DFT results

compound & space group & system & method & remark & result \\
\hline
wurtzite-structure GaN with 6.25% cation-site occupancy by zirconium and 2.08% charge-compensating metal-site vacancies & - & 0 GPa, one Ga44Zr3N48 quasirandom supercell, spatially uniform +P to −P switching through P6_3/mmc & HSE06 on r2SCAN+rVV10 geometries & not checked against measurements & energy barrier for polarization reversal 380.7 meV per formula unit \\
Ti2N (titanium nitride) & P4_2/mnm & C interstitial migration, kick-out configuration with C in place of N at the energy minimum, transport along the fastest axis [001] & RPBE + harmonic transition-state theory on rescaled r2SCAN geometries and vibrations & not checked against measurements; the lowest interstitial has a host atom off its site, which may take a high barrier to reach; in the undisturbed crystal it would dissolve less, bind to vacancies much more strongly and perhaps move faster; reaching this path from the most stable site may cost more & common logarithm of the diffusion constant in m² s⁻¹ at 100 °C -18.2; common logarithm of the diffusion constant in m² s⁻¹ at 400 °C -13.4; common logarithm of the diffusion constant in m² s⁻¹ at 800 °C -11.1; activation energy for diffusion from the Arrhenius slope at 400 °C 0.81 eV; log₁₀[D₀/(m² s⁻¹)] at 400 °C -7.3 \\
a-InGaZnO (In:Ga:Zn = 2:1:1) & - & Zn atom (bonded to 4 O; 3.19 Å from the defect) at an O vacancy holding one H (charge -1; as H on metal; the missing O was bonded to 2 In and 1 Ga; nearest metals In at 1.9 Å, Ga at 2.1 Å, In at 2.3 Å, Zn at 2.7 Å and Zn at 3.2 Å) & LAK on r2SCAN geometries & such values missed their lab check; a learned potential made the glass; it may ionize in a larger cell; metals trap two of the electrons, and in HSE06 such forms are almost never as stable as charge +1 & C_Q(⁶⁷Zn) 33.2 MHz \\
native oxide of tungsten, modeled as amorphous WO3 with 4.1 OH per nm² & - & acetic acid adsorbed, slab cell with a surface area of 1.46 nm² & HSE06-D3(BJ)//r2SCAN+rVV10 & not checked against measurements; one patch of a glass that a learned potential made & molecular adsorption energy (negative if bound) -0.98 eV \\
O vacancy in a stack of amorphous HfO2 and amorphous SiO2 between TiN(001) electrodes with 1.7 more O per nm² & - & 11.4 Å from the electrode's outer plane at interface 1 (with the amorphous HfO2) and 0.8 Å from the boundary between the oxides, in the amorphous HfO2, at a site bonded to 2 Hf + 1 Si, 8.6×10¹³ per cm² & HSE06 hybrid DFT & one site in one model & charge state at the electrode Fermi level 0.00 e; ΔN_Bader of the electrode due to the defect (positive for electrons gained) 0.00; shortest interatomic distance across the vacancy (Si–Hf) 2.96 angstrom \\
Ni2Al3 & P-3m1 & interstitial O & DFT (PBEsol) & not checked against measurements & formation energy above that of the most favorable O site, at the Ni-rich extreme where the formation energy of a native defect falls to zero 0.38 eV; formation energy above that of the most favorable O site, at the Al-rich extreme where the formation energy of a native defect falls to zero 1.30 eV; defect formation energy relative to the lowest-energy O site, with chemical potentials halfway between their extremes 0.84 eV \\
ZrO2 glass & - & reaction Zr-O + H2 → Zr-H + H-O of one molecule with one Zr-O bond, single typical site: bond length 2.02 Å, Zr under attack with 7 O neighbors, departing O with 3 Zr neighbors and angles to the bond of 107° and 145° & r2SCAN+rVV10 & barely checked against measurements; a learned potential made the glass; other bonds change too; probably about 0.2 eV too low, to judge by coupled cluster on molecules; the search is unsure in glasses with a metal; includes the molecule's move from another atom, where it may react more easily; the attacked bond doesn't fully break & energy barrier relative to the most stable pre-reaction complex at the bond 1.44 eV \\
O vacancy that has trapped two H in amorphous In–Ga–Zn oxide of composition In:Ga:Zn = 3:1:2 & - & Fermi level at the CB minimum, reservoirs ½O2 and ½H2 & HSE06 hybrid DFT & a learned potential made the glass; not checked against measurements & standard deviation of the formation energy over sites, charge state +2 0.46 eV; standard deviation of the formation energy over sites, charge state 0 0.37 eV \\
the reaction Al(CH3)2Cl2* + CoCl* → Al(CH3)Cl2* + Co(CH3)Cl* on Al/Co-terminated CoAl(110) & - & - & harmonic transition-state theory on rev-vdW-DF2 & this method missed its lab check on barriers; further bonds break past the saddle & log10 of the reverse reaction rate per site in s⁻¹ at unit coverages and 300 °C 10.7 \\
OH- and NH-terminated β-Si3N4(0001) (6.0 OH/nm², 6.0 NH/nm²) & - & reaction O-H* + Ru(PhEt)(Et-chd) → O-Ru(Et-chd)(PhEt·H)* (Ru(PhEt)(Et-chd) = (1-ethyl-1,4-cyclohexadiene)(ethylbenzene)ruthenium), surface cell area 1.50 nm², p = 10 Pa & transition-state theory on rev-vdW-DF2//r2SCAN+rVV10 & this method missed its lab check on sticking probabilities; a lower path may exist; the product can fall back, so it assumes a further step that takes 1 s; the slab has a lower form; with estimated vibrations & log10(r_net / s⁻¹) per site at 150 °C, competing reactions neglected -17.6; log10(r_net / s⁻¹) per site at 250 °C, competing reactions neglected -17.4; log10(r_net / s⁻¹) per site at 350 °C, competing reactions neglected -17.2; log10(r_net / s⁻¹) per site at 450 °C, competing reactions neglected -17.0 \\
pristine W(110) after an uptake of 1.2 F atoms nm⁻² & - & recoil ejection of F from the surface, outward normal impulse on an outermost fluorine atom bound to the surface via 2 tungsten neighbors, 0.85 nm² simulation cell at 0 K & PBEsol on r2SCAN geometries & the same calculation in r2SCAN missed its lab check on differences between elements' cohesive energies & rigid dissociation energy for loss of neutral F (no atoms relaxed) 5.45 eV \\
gaseous GeMeBr⁻ & - & doublet, anion of: bromo(methyl)germanium & ωB97X-D3(BJ) & - & zero-point energy 0.978 eV; harmonic wavenumber of the lowest-frequency vibration 152 1/cm; highest vibrational frequency in the harmonic approximation 3109 1/cm \\
unsupported (001) thin film of brookite-phase TiO2 with 2 cation layers & - & indexing cell: 9.2 × 5.4 × 5.1 Å, adsorbates: none & one-shot HSE06 on r2SCAN+rVV10 orbitals and geometries & not checked against measurements; these methods wrongly put other TiO2 phases below rutile & energy of the parent bulk crystal relative to bulk rutile (P42/mnm) -42.7 meV per cation \\
N2H4 adsorbed on bare AlN(10-10) & - & coverage 1.08 per nm², intact & r2SCAN+rVV10 & - & substrate deformation energy E_def,sub 0.51 eV; adsorbate preparation energy 0.52 eV; adsorbate-surface interaction energy E_int at the adsorbed geometry -3.71 eV; non-local dispersion part of the adsorption energy -0.24 eV; adsorption ΔZPE 0.07 eV; ω_max of the adsorbate (harmonic) 3514 1/cm \\
TiN (titanium nitride) & Fm-3m & isotropic in-plane tensile strain, (111) orientation, out-of-plane lattice spacing optimized & DFT (PBEsol) & past the first instability in r2SCAN & true stress averaged over the two in-plane directions at ε_biax = 10% 42.9 GPa; true stress averaged over the two in-plane directions at ε_biax = 12% 48.0 GPa; true stress averaged over the two in-plane directions at ε_biax = 14% 51.9 GPa; true stress averaged over the two in-plane directions at ε_biax = 16% 54.5 GPa; true stress averaged over the two in-plane directions at ε_biax = 17.3% 55.2 GPa; true stress averaged over the two in-plane directions at ε_biax = 18% 55.0 GPa \\
Si0.5Ge0.5(100)-p(2×2) (bare surface, buckled dimers) & - & PCl3 adsorbed, slab cell with a surface area of 1.22 nm² & r2SCAN+rVV10 & one random arrangement of the alloy & dipole moment change per cell upon adsorption (positive end outward = positive) 0.31 e Å; ΔZPE for adsorption 0.04 eV; entropy of adsorption in the harmonic approximation at 250 °C and 1 bar -169 J/(mol K) \\
wurtzite-structure AlN containing 25 at.% zinc and 25 at.% tin relative to total cations & - & cell and ions relaxed to zero stress, single Al24Zn12Sn12N48 SQS cell & DFT-LDA & the same calculation in r2SCAN+rVV10 missed its lab check & k_t^2 5.4 % \\
Mo(110), with half a layer of O in threefold hollows (2×1) & - & C atom (bonded to 3 H and C) of intact adsorbed EtCOOH, coverage 0.89 per nm² & r2SCAN ΔSCF on r2SCAN+rVV10 geometries & not checked against measurements & C 1s binding energy shift relative to C bonded to 3 H and C in gas-phase propionic acid, after adding the work function of the adsorbate-free surface -0.55 eV; initial-state part of the C 1s shift (relative to C bonded to 3 H and C in gaseous EtCOOH, after adding the adsorbate-free surface's work function) 1.37 eV; final-state (screening) part of the C 1s shift (relative to C bonded to 3 H and C in gaseous EtCOOH, after adding the adsorbate-free surface's work function) -1.92 eV \\
interstitial O at the asymmetric 53° grain boundary (12 -10 -2 3)/(-4 -6 10 13) in hcp Ru & - & site at rank 47 of 161 in descending stability according to a machine-learned interatomic potential, solute atoms per area 0.77 nm⁻² & r2SCAN meta-GGA & not checked against measurements & binding energy relative to the solute's most stable bulk Ru site, negative when bound -1.31 eV \\
reaction between adsorbed cyclopentadienyl and an adsorbed oxygen atom on cobalt (0001) giving cyclo[CCHCHCHCH] and OH (both adsorbed) & - & - & harmonic transition-state theory on optB88-vdW//rev-vdW-DF2 & the same calculation in rev-vdW-DF2 missed its lab check on barriers & log10 of the forward rate constant in s⁻¹ at 200 °C, per site at unit coverages -1.1; log10 of the forward rate constant in s⁻¹ at 300 °C, per site at unit coverages 1.4; log10 of the forward rate constant in s⁻¹ at 400 °C, per site at unit coverages 3.2; log10 of the reverse reaction rate per site in s⁻¹ at unit coverages and 300 °C 9.1 \\
O3* dissociation to O2* and O* on Ir(111) with 1.2 preadsorbed methylcyclopentadienyl groups per nm² & - & lateral cell area: 1.61 nm² & harmonic transition-state theory on optB88-vdW//rev-vdW-DF2 & the same calculation in rev-vdW-DF2 missed its lab check on clean surfaces' barriers; no saddle, as the path falls straight to the products & log10 of the reverse reaction rate per site in s⁻¹ at unit coverages and 300 °C -5.2; log10(reaction probability per collision from the gas) at 300 °C, site blocking by the layer ignored 0.0 \\
Me2S adsorbed on α-cristobalite SiO2(101) with 4.9 single silanols per nm² & - & molecular adsorption, coverage 0.61 nm⁻² & HSE06-D3//r2SCAN+rVV10 & the same calculation in r2SCAN+rVV10 missed its lab check & adsorption energy (negative if bound) -0.68 eV \\
wet-etch step in which HF in water breaks the Ge-O bond of Ge(OH)2F-OSiH3 (cluster model of the oxide formed on SiGe) & - & associative pathway, 3 additional explicit waters, etchant concentration 1 mol/L & ωB97M-V/SMD//B3LYP-D4 & this method missed its lab check & gas-phase electronic contribution to ΔG‡ at 25 °C -19.7 kJ mol⁻¹; ΔΔG‡_solv (continuum model, 25 °C) 47.9 kJ mol⁻¹; ZPE part of the Gibbs barrier (25 °C) -2.3 kJ mol⁻¹; thermal enthalpy part of the Gibbs energy barrier at 25 °C -2.4 kJ mol⁻¹; −TΔS‡ at 25 °C 4.7 kJ mol⁻¹ \\
gas-phase dissociative ionization e⁻ + BMe2(OiPr) → BMe(OiPr)⁺ + CH3 + 2 e⁻ & - & - & r2SCAN-D4//ωB97X-D3(BJ) & not checked against measurements & 0 K thermochemical threshold energy 9.57 eV \\